Task: estimate the PBEsol on HSE06 geometries result for a substitutional Pd impurity (PdSi) in silicon (Si) (charge -1, spin 1/2, about C1 symmetry, nucleus: Si with 4 Si at 2.34 to 2.36 Å, 3.85 Å from the atom with the most spin) (remark: not the lowest state that a search found; the ground state is unsure; rough, as it's sensitive to the k-mesh; the isotropic part lacks core polarization).
Answer: isotropic part of the ²⁹Si hyperfine tensor -16.9 MHz and axial component b of the ²⁹Si hyperfine tensor (A∥ = a + 2b) -2.09 MHz

Q: What does a collision-limit estimate on PBE0-D3(BJ) with Lindemann falloff give for the gas-phase reaction cyclo[C(CO)CHCHCHCH] → cyclo[CCHCHCHCH] + CO (remark: not checked against measurements)?
A: The upper-limit log10 k (k in s⁻¹) at 300 °C with 100 Pa of N2 as bath gas is -13.3.

Q: What does LAK + Boltzmann transport with a constant mean free path give for NbNiP (Pnma) (at the r2SCAN equilibrium geometry, lattice constants ordered b < a < c) (remark: the same calculation in r2SCAN missed its lab check; the mean Hall coefficient's sign depends on the scattering that is assumed)?
A: The weak-field ordinary Hall coefficient at 295 K with the magnetic field along the a axis is 16.5 ×10⁻¹⁰ m³/C, the ordinary Hall effect (OHE) coefficient in a weak b-axis magnetic field at 295 K (negative for electrons) is 18.6 ×10⁻¹⁰ m³/C, the low-field ordinary Hall coefficient R_H at 295 K for B ∥ c is -22.5 ×10⁻¹⁰ m³/C and the orientation-averaged normal Hall coefficient at 295 K (low field, negative for n-type conduction) is 4.20 ×10⁻¹⁰ m³/C.

Task: estimate the r²SCAN+rVV10 with HSE06 band edges result for a Cr-for-Ge substitution (CrGe) in cristobalite-like germanium diselenide (I-42d) (dopant-favourable growth limit, (Δμ_Cr, Δμ_Ge) = (-2.11, -0.9) eV with respect to the elements) (remark: not checked against measurements).
Answer: E_f(q = +2, E_F = E_VBM) 1.48 eV, E_f(q = +1, E_F = E_VBM) 1.00 eV, E_f(q = 0, E_F = E_VBM) 1.28 eV, E_f(q = -1, E_F = E_VBM) 2.49 eV, E_f(q = -2, E_F = E_VBM) 4.56 eV and defect formation energy at mid-gap 1.28 eV

Q: What does binary-encounter-Bethe (BEB) theory on Hartree-Fock orbitals with an ωB97M-V threshold give for gaseous Hnacnac (name: N,N'-dimethyl-2,4-pentanediimine (enamine))?
A: The maximum of the total ionization cross section σ_ion(E) for electron collisions is 21.7 Å².

Task: estimate the r²SCAN with HSE06 band edges + a polaron self-interaction correction result for Y on Ga's site in GaAl7N8 (Cm) (an ordered alloy).
Answer: zero-phonon transition energy for electron capture by the q = +1 defect 4.77 eV, Franck–Condon shift for electron capture at charge +1 0.64 eV, average phonon energy ⟨ħω⟩ for electron trapping at a defect of charge +1 71 meV, lower bound on the electron–phonon coupling strength (Huang–Rhys S) for electron capture at defect charge +1 9.0, classical barrier for nonradiative electron capture in the +1 charge state 6.72 eV and free-to-bound emission linewidth at 300 K (electron capture in charge state +1) 0.53 eV

Q: What does PBEsol ΔSCF on r²SCAN+rVV10 geometries give for a surface C atom (bonded to 3 H, and to O of the adsorbate; 1.3 Å below the adsorbate-free surface's top heavy atom) beside reacted O2 (turned into CH3O2 (with CH3 from the slab, on Si)) on α-cristobalite SiO2(101) with 2.4 OSiMe3 and 2.4 OH per nm² (coverage 0.61 per nm²) (remark: its lab check passed, but had no case like this; one of several forms of this termination; other products may be lower)?
A: The C 1s XPS binding energy referred to the vacuum level of the surface before adsorption and calibrated to a single measured peak is 291.37 eV.

Task: estimate the PBEsol + Boltzmann transport with a constant relaxation time result for delafossite platinum cobaltate (DFT-r2SCAN optimised crystal structure) (remark: the same calculation in r2SCAN missed its lab check on Hall coefficients for a constant mean free path; the mean Hall coefficient's sign depends on the scattering that is assumed; may not be converged; so anisotropic that a polycrystal's value can lie far from the mean; numerically unsure, as it hardly conducts in one direction).
Answer: weak-field ordinary Hall coefficient at 295 K with the magnetic field along the a axis 27.6 ×10⁻¹⁰ m³/C, low-field ordinary Hall coefficient R_H at 295 K for B ∥ c -2.26 ×10⁻¹⁰ m³/C and orientation-averaged normal Hall coefficient at 295 K (low field, negative for n-type conduction) 17.7 ×10⁻¹⁰ m³/C

Q: What does PBE0-D3(BJ) give for the gas-phase reaction WF5(hmds) → WF5 + hmds (hmds: bis(trimethylsilyl)amido) (remark: not checked against measurements)?
A: The bond dissociation enthalpy (BDE) at 298 K is 341.8 kJ/mol and the molar reaction entropy Δ_rS_m at 298 K and 1 bar is 251 J/(mol K).

Q: What does DFT-r2SCAN give for GaP (F-43m) (in tension along [111], other stresses relaxed)?
A: The ΔV/V_0 at 15% tensile strain is 11.9 % and the ΔV/V_0 at 17.5% tensile strain is 14.4 %.

Task: estimate the r²SCAN+rVV10 with HSE06 band edges result for a P-for-Al substitution (PAl) in aluminum antimonide (AlSb).
Answer: highest thermodynamically stable charge state 2 e and lowest charge state that is stable -1 e

Task: estimate the scalar-relativistic LDA result for an isolated neutral Li–Cd atom pair (lowest-energy electronic solution found, vs. two non-interacting atoms) (remark: not checked against measurements).
Answer: V(r = 2.4 Å) -0.153 eV and V(r = 2.6 Å) -0.295 eV